Computed values

Crystal & Symmetry & System & Method & Remark & Result \\
\hline
oxygen vacancy (V_O) in amorphous indium zinc oxide with In:Zn = 2:1 & - & mean across sites & HSE06 hybrid DFT & a learned potential made the glass; probably too shallow; leaves out levels buried in the valence band, so may be too shallow; some of its traps are shallow in r2SCAN, and may ionise in a larger cell & filled Kohn-Sham defect level relative to the conduction band minimum (charge 0) -0.80 eV \\
clean h-La2O3(0001) surface & - & Hf atom (in C6H18HfN3; bonded to 3 N, and to 2 O of the surface) of the adsorbed product of the step Hf(NMe2)4 → Hf(NMe2)3* + NMe2*, areal coverage of 0.83 per square nanometer & HSE06 ΔSCF on r2SCAN+rVV10 geometries & not checked against measurements; the product may have lower forms; a little less sure, as it converged slowly; less sure for a transition metal in a compound & core-level Hf 4f7/2 binding-energy shift (relative to Hf bonded to 4 N in gaseous Hf(NMe2)4) -1.01 eV \\
Mo & Im-3m & C-C pair (interstitial C), 108-site supercell, 2.45 Å apart, sharing 3 host neighbours, each C beside 6 Mo & r2SCAN meta-GGA & - & change in the relaxation volume on pairing -0.2 Å³; largest displacement of a host atom 0.52 Å; Bader charge of C -1.41 e; shortest C-Mo distance 1.93 Å \\
amorphous SiO2 film surface with an areal OH density of 4.1/nm² & - & reaction O-H* + Hf(OtBu)4 → O-Hf(OtBu)3* + tBuOH (Hf(OtBu)4 = tetrakis(tert-butoxo)hafnium) at a full inhibitor layer of acetic acid (bound by AcOH + OH* → C2H3O2* + H2O; 3.4 per nm²), less one molecule per cell,, A = 1.45 nm², P = 10 Pa & transition-state theory on HSE06-D3(BJ)//r2SCAN+rVV10 & not checked against measurements; an unconfirmed saddle; one patch of a glass that a learned potential made; the separated products may be too high; the slab has a lower form; with estimated vibrations & log10 of the net rate per site in s⁻¹, ignoring competing reactions (150 °C) 2.3; log10 of the net rate per site in s⁻¹, ignoring competing reactions (250 °C) 0.6; log10 of the net rate per site in s⁻¹, ignoring competing reactions (350 °C) -0.5 \\
bare W(110) & - & reaction MoO2Cl2 → MoO2Cl* + Cl* at a full inhibitor layer of (dimethylamino)trimethylsilane (bound by SiMe3(NMe2) → SiC5H14N* + ½ H2; 2.0 per nm²), 1.48 nm² cell & rev-vdW-DF2//r2SCAN+rVV10 & not checked against measurements & transition-state energy (relative to the separated reactants) -3.65 eV; reaction energy (from the separated reactants to the adsorbed products) -3.82 eV \\
4H-polytype SiC(0001) covered by H & - & reaction SiH3(g) + H* → SiH4(g) (abstraction by a radical) at a surface Si atom, 0.98 nm² simulation cell & transition-state theory on RPBE//r2SCAN+rVV10 & r2SCAN+rVV10 missed its lab check on barriers; a barrierless path may exist & log10 of the rate of crossing the barrier in s⁻¹ (from the gas at 1 Torr, per free site, 1100 °C) 4.3 \\
gaseous HfMe⁺ & - & cation of: methylhafnium & ωB97M-V//ωB97X-D3(BJ) & spin-contaminated & ground-state spin multiplicity 1 \\
gas-phase formation of TaHI4 and Al(CH3)2I from TaI5 and AlH(CH3)2 via ligand exchange & - & - & ωB97X-D3(BJ) & - & Ta-I distance (reacting bond in the first reactant) 2.61 Å; Ta-I Mayer bond order (reacting bond in the first reactant) 1.26; Hirshfeld charge on the Ta in the first reactant 0.34 e; Al-H distance (reacting bond in the second reactant) 1.59 Å; Al-H Mayer bond order (reacting bond in the second reactant) 0.94; Hirshfeld charge on the Al in the second reactant 0.55 e \\
amorphous gallium-zinc oxide (1:2 Ga:Zn) & - & O atom (neighbours Ga at 1.85 Å (which has 4 O), Zn at 1.95 Å (4 O), Zn at 1.97 Å (4 O); 4.94 Å from the defect) at an O vacancy holding one H (charge 0; as H on metal; the missing O was bonded to 4 Zn; nearest metals Zn at 1.7 Å, Zn at 2.0 Å, Zn at 2.3 Å, Zn at 2.7 Å and Zn at 3.2 Å) & HSE06 on r2SCAN geometries & not checked against measurements; a learned potential made the glass; it may ionize in a larger cell; this form is never the stable one in HSE06 & isotropic ¹⁷O hyperfine coupling -72.6 MHz; principal ¹⁷O hyperfine value (smallest in size) -63.5 MHz; principal ¹⁷O hyperfine value (middle in size) -63.9 MHz; principal ¹⁷O hyperfine value (largest in size) -90.4 MHz \\
bare monoclinic HfO2(-111) & - & C atom (in C5HF6O2; bonded to O and 2 C; one of 2 alike) of reacted hexafluoroacetylacetone (enol) (split into C5HF6O2 (on Hf) and H (on O)), coverage 0.76 per nm² & PBEsol ΔSCF on r2SCAN+rVV10 geometries & not checked against measurements; other products may be lower; less sure, as electrons probably drifted into a level that the hole pulls down & core-level C 1s binding-energy shift (relative to C bonded to O and 2 C in gaseous Hhfac, 1.23, 1.43 and 1.54 Å from its heavy neighbours) -1.55 eV \\
the reaction cyclo[CH(SiI3)CHCHCHCH]* → (Cp)* + SiI3* on Si-terminated tetragonal MoSi2(112) & - & - & harmonic transition-state theory on optB88-vdW//rev-vdW-DF2 & the same calculation in rev-vdW-DF2 missed its lab check on barriers; the surface itself rearranges & log10 of the backward rate constant in s⁻¹ (300 °C, per site at unit coverages) 1.3 \\
In-Ga-Zn oxide (amorphous, 1:3:2 metal atomic ratio) & - & O atom (bonded to 1 Ga and 3 Zn; to 1 Ga and 2 Zn without the defect; 3.77 Å from the defect) at an O vacancy (charge 0; the missing O was bonded to 1 Ga and 3 Zn; nearest metals Zn at 1.4 Å, Ga at 1.6 Å, Zn at 2.0 Å, Zn at 2.0 Å and Ga at 3.1 Å) & LAK on r2SCAN geometries & such values missed their lab check; a learned potential made the glass & quadrupole coupling C_Q of ¹⁷O -3.79 MHz \\
adsorbed O2 on Ru(10-15) & - & - & rev-vdW-DF2 & some starts fell apart, so it may be short-lived & shortest bond from adsorbate O to surface Ru 1.91 Å; O-O bond length within the adsorbate 1.45 Å \\
N-decorated O vacancy near the interface of amorphous SiO2 on amorphous InGaZnO4 & - & 0.8 Å into the a-InGaZnO4 from interface 1 & r2SCAN meta-GGA & one site in one model; a metastable level in HSE06; the glass itself may hold the carrier; includes a wider rearrangement of the stack; the same calculation in HSE06 missed its lab check & transition level above valence band of amorphous InGaZnO4 (+2/+1) 1.02 eV \\
amorphous Si3N4 with 4.3 NH2 and 4.3 NH per nm² & - & reaction RuO4 → RuO4* (in which the surface's Si-N bond parts), 1.16 nm² cell, gas at 10 Pa & transition-state theory on HSE06-D3(BJ)//r2SCAN+rVV10 & r2SCAN+rVV10 missed its lab check on sticking probabilities; an unconfirmed saddle; its edge-sharing tetrahedra may be unusually reactive; its electronic state is in doubt; one patch of a glass that a learned potential made; the slab has a lower form; with estimated vibrations & log10 of the reverse rate constant in s⁻¹ (250 °C) -12.2 \\
substitutional Ru at the Pt site 1.0 Å below the Si-terminated PtSi(011) surface & - & lattice parameters b < a < c & rev-vdW-DF2 & - & height of Ru above the clean surface's top atoms -0.96 Å; displacement of Ru from the lattice site 0.03 Å; distance from Ru to the nearest Si 2.31 Å; Bader charge of Ru -0.77 e; largest displacement of a host atom 0.18 Å \\
In-Ga-Zn oxide (amorphous, 1:1:2 metal atomic ratio) & - & H atom (of a hydroxyl; nearest O at 0.970 and 2.63 Å; its O has Zn at 2.01 Å (which has 4 O), Zn at 2.08 Å (5 O), In at 2.36 Å (6 O)) at interstitial H (charge +1; as a hydroxyl; nearest metals Zn at 2.4 Å, Zn at 2.6 Å, Zn at 2.9 Å, In at 2.9 Å and In at 3.4 Å) & LAK on r2SCAN geometries & such values missed their lab check, which had only other elements; a learned potential made the glass & quadrupole coupling C_Q of ²H 0.293 MHz; field-gradient asymmetry η 0.02 \\
short-circuited Cr/PbTiO3/Cr heterostructure (tetragonal P4mm film, all layers (001)-oriented) & - & 17 cation planes thick, ending in PbO, bcc Cr strained to fit the film, abrupt single-domain model, planes counted from the interface that the polarization points away from & r2SCAN+rVV10 & not checked against measurements & out-of-plane polar cation-anion offset in cation plane 1 0.60 Å; out-of-plane polar cation-anion offset in cation plane 2 0.39 Å; out-of-plane polar cation-anion offset in cation plane 3 0.54 Å; out-of-plane polar cation-anion offset in cation plane 4 0.37 Å; out-of-plane polar cation-anion offset in cation plane 5 0.50 Å; out-of-plane polar cation-anion offset in cation plane 6 0.35 Å \\
gas-phase ion-pair formation e⁻ + MoO2Cl2(SMe2) → MoO2Cl2⁻ + Me2S⁺ + e⁻ & - & - & B2GP-PLYP-D3(BJ)//ωB97X-D3(BJ) & not checked against measurements & thermochemical threshold energy at 0 K 6.83 eV \\
polar orthorhombic (Pca21) HfO2 with Nd on 6.25% of the cation sites and compensating vacancies on 1.56% of the O sites & - & (111) film at 0% biaxial strain, one quasi-random Hf30Nd2O63 cell & HSE06 on r2SCAN+rVV10 geometries & not checked against measurements; 4f levels left out & calculated band gap (counting any defect levels) 4.94 eV \\
the reaction Sc(MeCp)3(g) + 3/2 [AlI3]2(g) + 3 H2(g) → Al3Sc(s) + 3 cyclo[C(CH2)CHCHCHCH](g) + 9 HI(g) & - & - & r2SCAN+rVV10//rev-vdW-DF2 & this method missed its lab check, putting depositions too far uphill & electronic reaction energy 16.32 eV; reaction free energy with each gas at 1 bar (200 °C) 10.95 eV; reaction free energy with each gas at 1 bar (300 °C) 10.00 eV; reaction free energy with each gas at 1 bar (400 °C) 9.05 eV \\
excess chlorine atom in a-Ti35Si22N43 & - & averaged over the simulated samples & r2SCAN on a learned potential's geometries & a learned potential made the glass; too high, as those sites weren't relaxed in DFT & median energy of its other sites above the most stable 3.37 eV \\
unimolecular decomposition of the free SeOBr cation to O + SeBr⁺ & - & - & ωB97M-V//ωB97X-D3(BJ) & not checked against measurements & dissociation energy at 0 K 3.46 eV \\
the gas-phase dissociative ionization e⁻ + SiH(OEt)3 → SiH(OEt)2⁺ + OEt + 2 e⁻ & - & - & PBE0-D3(BJ)//ωB97X-D3(BJ) & not checked against measurements; a structure keeps a stray imaginary mode & thermochemical threshold energy at 0 K 11.13 eV \\